Computed values

When n-type conduction in Li3AlMo2O6(AsO4)2 (space group P-1, no. 2) is calculated with HSE06 + SOC, the thermopower S with 1e+18 carriers/cm³ at 300 K is -692 uV/K, the thermopower S with 1e+19 carriers/cm³ at 300 K is -494 uV/K, the thermopower S with 1e+20 carriers/cm³ at 300 K is -299 uV/K and the thermopower S with 1e+21 carriers/cm³ at 300 K is -123 uV/K.
We ran HSE06 + SOC on holes in the valence band of AuSbF6 (space group Fm-3m, no. 225) and found that its thermopower S with 1e+18 carriers/cm³ at 300 K is 783 uV/K, its thermopower S with 1e+19 carriers/cm³ at 300 K is 585 uV/K, its thermopower S with 1e+20 carriers/cm³ at 300 K is 386 uV/K and its thermopower S with 1e+21 carriers/cm³ at 300 K is 187 uV/K.
We ran HSE06 + SOC on holes in the valence band of Y3ScO6 (space group Cmc2_1, no. 36) and found that its thermopower S with 1e+18 carriers/cm³ at 300 K is 673 uV/K, its thermopower S with 1e+19 carriers/cm³ at 300 K is 475 uV/K, its thermopower S with 1e+20 carriers/cm³ at 300 K is 276 uV/K and its thermopower S with 1e+21 carriers/cm³ at 300 K is 81 uV/K.
When n-type conduction in Nd2O2(O2) (space group C2/m, no. 12) is calculated with r2SCAN + SOC, the thermopower S with 1e+18 carriers/cm³ at 300 K is -561 uV/K, the thermopower S with 1e+19 carriers/cm³ at 300 K is -364 uV/K, the thermopower S with 1e+20 carriers/cm³ at 300 K is -185 uV/K and the thermopower S with 1e+21 carriers/cm³ at 300 K is -76 uV/K.
When holes in the valence band of SrZn(CO3)2 (space group R-3, no. 148) is calculated with HSE06 + SOC, the thermopower S with 1e+18 carriers/cm³ at 300 K is 748 uV/K, the thermopower S with 1e+19 carriers/cm³ at 300 K is 550 uV/K, the thermopower S with 1e+20 carriers/cm³ at 300 K is 353 uV/K and the thermopower S with 1e+21 carriers/cm³ at 300 K is 166 uV/K.
When n-type conduction in Sn(PO4)F (space group Pnma, no. 62) is calculated with HSE06 + SOC, the thermopower S with 1e+18 carriers/cm³ at 300 K is -400 uV/K, the thermopower S with 1e+19 carriers/cm³ at 300 K is -210 uV/K and the thermopower S with 1e+20 carriers/cm³ at 300 K is -67 uV/K.
When n-type conduction in Cd2TeSe (space group P-4m2, no. 115) is calculated with r2SCAN + SOC, the thermopower S with 1e+18 carriers/cm³ at 300 K is -194 uV/K and the thermopower S with 1e+19 carriers/cm³ at 300 K is -64 uV/K.
We ran r2SCAN + SOC on electrons in BiB4O6(OH)3 (space group P-1) (remark: The electrons are so heavy that they may hop rather than move in bands, which the calculation assumes) and found that its thermopower S with 1e+18 carriers/cm³ at 300 K is -677 uV/K, its thermopower S with 1e+19 carriers/cm³ at 300 K is -479 uV/K, its thermopower S with 1e+20 carriers/cm³ at 300 K is -283 uV/K and its thermopower S with 1e+21 carriers/cm³ at 300 K is -100 uV/K.
When holes in the valence band of orthorhombic ZnAs is calculated with r2SCAN + SOC (remark: The undoped crystal's own electrons and holes change the coefficient by 10 μV/K or more up to 10¹⁸ per cm³ at 600 K and up to 10¹⁹ at 900 K, and the second set's often at heavier doping and lower temperature too. Those values hang on the gap, and on giving electrons and holes the same relaxation time. r2SCAN usually makes a gap too narrow. HSE06 gives these bands a gap of 0.90 eV), the thermopower S with 1e+18 carriers/cm³ at 300 K is 413 uV/K, the thermopower S with 1e+19 carriers/cm³ at 300 K is 222 uV/K and the thermopower S with 1e+20 carriers/cm³ at 300 K is 77 uV/K.
We ran HSE06 + SOC on n-type conduction in AgBiCr2O8 (space group I-4, no. 82) and found that its thermopower S with 1e+18 carriers/cm³ at 300 K is -645 uV/K, its thermopower S with 1e+19 carriers/cm³ at 300 K is -448 uV/K, its thermopower S with 1e+20 carriers/cm³ at 300 K is -258 uV/K and its thermopower S with 1e+21 carriers/cm³ at 300 K is -104 uV/K.
When holes in the valence band of KZn4Sb3O12 (space group R3, no. 146) is calculated with r2SCAN + SOC (remark: The holes are so heavy that they may hop rather than move in bands, which the calculation assumes), the thermopower S with 1e+18 carriers/cm³ at 300 K is 805 uV/K, the thermopower S with 1e+19 carriers/cm³ at 300 K is 606 uV/K, the thermopower S with 1e+20 carriers/cm³ at 300 K is 408 uV/K and the thermopower S with 1e+21 carriers/cm³ at 300 K is 212 uV/K.
We ran HSE06 + SOC on holes in the valence band of Bi2ZnPdO6 (space group R3, no. 146) and found that its thermopower S with 1e+18 carriers/cm³ at 300 K is 644 uV/K, its thermopower S with 1e+19 carriers/cm³ at 300 K is 446 uV/K, its thermopower S with 1e+20 carriers/cm³ at 300 K is 256 uV/K and its thermopower S with 1e+21 carriers/cm³ at 300 K is 118 uV/K.
When holes in the valence band of SrBi2O4 (space group C2/m, no. 12) is calculated with HSE06 + SOC, the thermopower S with 1e+18 carriers/cm³ at 300 K is 674 uV/K, the thermopower S with 1e+19 carriers/cm³ at 300 K is 476 uV/K, the thermopower S with 1e+20 carriers/cm³ at 300 K is 282 uV/K and the thermopower S with 1e+21 carriers/cm³ at 300 K is 116 uV/K.
When holes in the valence band of α-As2Se3 is calculated with r2SCAN + SOC, the thermopower S with 1e+18 carriers/cm³ at 300 K is 562 uV/K, the thermopower S with 1e+19 carriers/cm³ at 300 K is 364 uV/K, the thermopower S with 1e+20 carriers/cm³ at 300 K is 174 uV/K and the thermopower S with 1e+21 carriers/cm³ at 300 K is 41 uV/K.
When n-type conduction in SrBi2Ta2O9 (space group Cmc2_1, no. 36) is calculated with HSE06 + SOC, the thermopower S with 1e+18 carriers/cm³ at 300 K is -534 uV/K, the thermopower S with 1e+19 carriers/cm³ at 300 K is -336 uV/K, the thermopower S with 1e+20 carriers/cm³ at 300 K is -147 uV/K and the thermopower S with 1e+21 carriers/cm³ at 300 K is -47 uV/K.
When n-type conduction in Y3PO3 (space group C2/m, no. 12) is calculated with HSE06 + SOC, the thermopower S with 1e+18 carriers/cm³ at 300 K is -668 uV/K, the thermopower S with 1e+19 carriers/cm³ at 300 K is -470 uV/K, the thermopower S with 1e+20 carriers/cm³ at 300 K is -281 uV/K and the thermopower S with 1e+21 carriers/cm³ at 300 K is -130 uV/K.
We ran HSE06 + SOC on n-type conduction in YMgTl (space group P-62m, no. 189) and found that its thermopower S with 1e+18 carriers/cm³ at 300 K is -26 uV/K, its thermopower S with 1e+19 carriers/cm³ at 300 K is -26 uV/K, its thermopower S with 1e+20 carriers/cm³ at 300 K is -27 uV/K and its thermopower S with 1e+21 carriers/cm³ at 300 K is -27 uV/K.
We ran HSE06 + SOC on holes in the valence band of BiScS3 (space group P2_1/m, no. 11) and found that its thermopower S with 1e+18 carriers/cm³ at 300 K is 508 uV/K, its thermopower S with 1e+19 carriers/cm³ at 300 K is 313 uV/K, its thermopower S with 1e+20 carriers/cm³ at 300 K is 137 uV/K and its thermopower S with 1e+21 carriers/cm³ at 300 K is 21 uV/K.
When holes in the valence band of Ag2CdO4 (space group I4_1/amd, no. 141) is calculated with HSE06 + SOC, the thermopower S with 1e+18 carriers/cm³ at 300 K is 755 uV/K, the thermopower S with 1e+19 carriers/cm³ at 300 K is 556 uV/K, the thermopower S with 1e+20 carriers/cm³ at 300 K is 359 uV/K and the thermopower S with 1e+21 carriers/cm³ at 300 K is 166 uV/K.
We ran r2SCAN + SOC on n-type conduction in BaAl4Sb2O12 (space group I4/m, no. 87) and found that its thermopower S with 1e+18 carriers/cm³ at 300 K is -394 uV/K, its thermopower S with 1e+19 carriers/cm³ at 300 K is -204 uV/K and its thermopower S with 1e+20 carriers/cm³ at 300 K is -64 uV/K.
When holes in NaLa(SO4)2 (space group P-1) is calculated with r2SCAN + SOC (remark: The holes are so heavy that they may hop rather than move in bands, which the calculation assumes), the thermopower S with 1e+18 carriers/cm³ at 300 K is 729 uV/K, the thermopower S with 1e+19 carriers/cm³ at 300 K is 530 uV/K, the thermopower S with 1e+20 carriers/cm³ at 300 K is 332 uV/K and the thermopower S with 1e+21 carriers/cm³ at 300 K is 133 uV/K.
When holes in the valence band of Rb2KScF6 (space group I4/m, no. 87) is calculated with r2SCAN + SOC (remark: The holes are so heavy that they may hop rather than move in bands, which the calculation assumes), the thermopower S with 1e+18 carriers/cm³ at 300 K is 841 uV/K, the thermopower S with 1e+19 carriers/cm³ at 300 K is 643 uV/K, the thermopower S with 1e+20 carriers/cm³ at 300 K is 444 uV/K and the thermopower S with 1e+21 carriers/cm³ at 300 K is 246 uV/K.
We ran r2SCAN + SOC on n-type conduction in TbPO4 (space group I4_1/amd, no. 141) and found that its thermopower S with 1e+18 carriers/cm³ at 300 K is -672 uV/K, its thermopower S with 1e+19 carriers/cm³ at 300 K is -474 uV/K, its thermopower S with 1e+20 carriers/cm³ at 300 K is -280 uV/K and its thermopower S with 1e+21 carriers/cm³ at 300 K is -110 uV/K.
We ran HSE06 + SOC on holes in the valence band of MgGeF6 (space group Fm-3m, no. 225) and found that its thermopower S with 1e+18 carriers/cm³ at 300 K is 810 uV/K, its thermopower S with 1e+19 carriers/cm³ at 300 K is 612 uV/K, its thermopower S with 1e+20 carriers/cm³ at 300 K is 414 uV/K and its thermopower S with 1e+21 carriers/cm³ at 300 K is 217 uV/K.
We ran HSE06 + SOC on holes in the valence band of Pd5ZnSe (space group P4/mmm, no. 123) and found that its thermopower S with 1e+18 carriers/cm³ at 300 K is 12 uV/K, its thermopower S with 1e+19 carriers/cm³ at 300 K is 12 uV/K, its thermopower S with 1e+20 carriers/cm³ at 300 K is 12 uV/K and its thermopower S with 1e+21 carriers/cm³ at 300 K is 12 uV/K.
We ran HSE06 + SOC on electrons in Ni2Sc2O7 (space group Fd-3m) and found that its thermopower S with 1e+18 carriers/cm³ at 300 K is -540 uV/K, its thermopower S with 1e+19 carriers/cm³ at 300 K is -343 uV/K, its thermopower S with 1e+20 carriers/cm³ at 300 K is -161 uV/K and its thermopower S with 1e+21 carriers/cm³ at 300 K is -48 uV/K.
When holes in the valence band of Nd2O2Se (space group P-3m1, no. 164) is calculated with r2SCAN + SOC, the thermopower S with 1e+18 carriers/cm³ at 300 K is 488 uV/K, the thermopower S with 1e+19 carriers/cm³ at 300 K is 294 uV/K, the thermopower S with 1e+20 carriers/cm³ at 300 K is 128 uV/K and the thermopower S with 1e+21 carriers/cm³ at 300 K is 38 uV/K.
When holes in the valence band of CuAu-ordered Ga2AsP is calculated with r2SCAN + SOC, the thermopower S with 1e+18 carriers/cm³ at 300 K is 454 uV/K, the thermopower S with 1e+19 carriers/cm³ at 300 K is 265 uV/K, the thermopower S with 1e+20 carriers/cm³ at 300 K is 116 uV/K and the thermopower S with 1e+21 carriers/cm³ at 300 K is 40 uV/K.
We ran HSE06 + SOC on holes in the valence band of LiSr2Si3 (space group Fddd, no. 70) and found that its thermopower S with 1e+18 carriers/cm³ at 300 K is 53 uV/K, its thermopower S with 1e+19 carriers/cm³ at 300 K is 73 uV/K, its thermopower S with 1e+20 carriers/cm³ at 300 K is 127 uV/K and its thermopower S with 1e+21 carriers/cm³ at 300 K is 40 uV/K.
When n-type conduction in LiH2C5O4 (space group P-1, no. 2) is calculated with r2SCAN + SOC (remark: The electrons are so heavy that they may hop rather than move in bands, which the calculation assumes), the thermopower S with 1e+18 carriers/cm³ at 300 K is -724 uV/K, the thermopower S with 1e+19 carriers/cm³ at 300 K is -526 uV/K, the thermopower S with 1e+20 carriers/cm³ at 300 K is -328 uV/K and the thermopower S with 1e+21 carriers/cm³ at 300 K is -130 uV/K.
We ran HSE06 + SOC on holes in the valence band of erlichmanite (OsS2) and found that its thermopower S with 1e+18 carriers/cm³ at 300 K is 677 uV/K, its thermopower S with 1e+19 carriers/cm³ at 300 K is 479 uV/K, its thermopower S with 1e+20 carriers/cm³ at 300 K is 284 uV/K and its thermopower S with 1e+21 carriers/cm³ at 300 K is 118 uV/K.
We ran r2SCAN + SOC on n-type conduction in cubic PrAlO3 and found that its thermopower S with 1e+18 carriers/cm³ at 300 K is -440 uV/K, its thermopower S with 1e+19 carriers/cm³ at 300 K is -247 uV/K, its thermopower S with 1e+20 carriers/cm³ at 300 K is -88 uV/K and its thermopower S with 1e+21 carriers/cm³ at 300 K is -22 uV/K.